## copper atom replacing sulfur in a free-standing 2H-WS2 monolayer
rev-vdW-DF2 results
remark: not checked against measurements
formation energy when neutral (from fcc Cu and α-S): 3.86 eV

## Mo substituting for Se beside an empty Se site in the other Se sublayer of an unsupported 2H-MoSe2 monolayer
r2SCAN+rVV10 results
remark: not checked against measurements
formation energy when neutral (from bcc Mo and solid Se): 7.51 eV
E_form of the neutral defect, Mo-rich: 5.46 eV
E_form of the neutral defect, Se-rich: 9.55 eV

## NH2 on Se's site in free-standing monolayer 2H-WSe2
HSE results
remark: a lower bound, as the guest's own compounds aren't counted; not checked against measurements
formation energy of the defect in its neutral state, W-rich, with N from N2 gas and H from H2 gas: 0.48 eV
formation energy of the defect in its neutral state, Se-rich, with N from N2 gas and H from H2 gas: 1.45 eV

## Mo-site Zr paired with a neighbouring Te vacancy in free-standing ML 2H-MoTe2
rev-vdW-DF2 results
remark: a lower bound, as the guest's own compounds aren't counted; not checked against measurements
Mo-rich formation energy for charge state q = 0, with zirconium supplied from its hcp metal: 1.03 eV
Te-rich formation energy for charge state q = 0, with zirconium supplied from its hcp metal: 0.77 eV

## chromium atom replacing sulfur in a free-standing 2H-MoS2 monolayer
HSE results
remark: a hybrid suits the metal reservoir poorly; a lower bound, as the guest's own compounds aren't counted; not checked against measurements
formation energy in charge state 0, Mo-rich conditions, with Cr in equilibrium with bcc Cr: 1.75 eV
formation energy in charge state 0, S-rich conditions, with Cr in equilibrium with bcc Cr: 3.21 eV

## substrate-free 1L h-BN with one adsorbed Ru atom
r2SCAN+rVV10 results
remark: not checked against measurements
q = 0 formation energy w.r.t. hcp Ru: 5.78 eV

## Si on Sn's site in free-standing monolayer 1T-SnSe2
r2SCAN+rVV10 results
remark: not checked against measurements
formation energy when neutral (from diamond-structure Si and α-Sn): 0.44 eV

## O adatom on freestanding monolayer buckled arsenene
r2SCAN+rVV10 results
remark: depends on the cell's size; not checked against measurements
formation energy of the neutral defect relative to gas-phase O2: -1.19 eV

## I on S's site in free-standing monolayer 1T-HfS2
rev-vdW-DF2 results
remark: depends on the cell's size; not checked against measurements
q = 0 formation energy w.r.t. solid I and α-S: 1.01 eV

## N on S's site in free-standing monolayer GeS (puckered)
rev-vdW-DF2 results
remark: a lower bound, as the guest's own compounds aren't counted; not checked against measurements
neutral defect formation energy (Ge-rich, N from N2 gas): 1.53 eV
neutral defect formation energy (S-rich, N from N2 gas): 1.99 eV

## Na adatom defect in free-standing monolayer InSe
HSE results
remark: depends on the cell's size; not checked against measurements
neutral defect formation energy referenced to bcc Na: -0.27 eV

## O atom adsorbed on the surface of a freestanding 1T-SnS2 monolayer
rev-vdW-DF2 results
remark: the same atoms are lower as another defect; not checked against measurements
formation energy of the neutral defect relative to gas-phase O2: -0.88 eV